- tetragonal Tl2PdNaF6 (I4/mmm): rSCAN electronic DOS in a window of about ±0.2 eV centered on the Fermi energy 0.507 states/eV per atom
- tetragonal Pt5Os4 (I4/mmm): r2SCAN+rVV10 ΔE_f 0.08 eV atom⁻¹
- ZnGaNO (Pca21), +3% uniaxial strain along [100], other dimensions held: PBEsol directional harmonic mean hole mass ⟨1/m_h*⟩⁻¹ 0.390 m₀, elastic strain energy 8.285 meV atom⁻¹, axial stress under uniaxial loading (tensile positive) 7.774 GPa
- monoclinic AuLiH2S2 (Pm), at 6 GPa: PBEsol mass per unit volume 5.834 g/cm3, mean nearest-neighbor separation 1.741 Å, min. Li–1NN distance 2.515 Å, longest Li bond length in the first coordination shell 2.849 Å, volumetric strain -17.94 %
- orthorhombic Mo3WS2Te6 (Imm2), +0.5% biaxial strain in the (010) plane: r2SCAN+rVV10 (remark: doubtful) directional harmonic mean hole mass ⟨1/m_h*⟩⁻¹ 1.289 m₀
- trigonal SbGa3P4 (P3m1): PET-MAD-S 1.6 (machine-learned potential) second-order elastic constant C11 125.7 GPa, second-order elastic constant C12 42.32 GPa, second-order elastic constant C13 26.60 GPa, second-order elastic constant C33 117.5 GPa, second-order elastic constant C44 -38.97 GPa
- AgAlO2 (P63/mmc), +2.25% shear strain between [0001] and [11-20]: r2SCAN elastic strain energy 0.339 meV atom⁻¹, shear stress τ 0.411 GPa
- Mn3Pt (Pm-3n), spins up-up-down: TM (remark: doubtful: it includes the strain energy of another functional's geometry) energy difference ΔE with respect to the FM-initialised solution -156.1 meV per Mn atom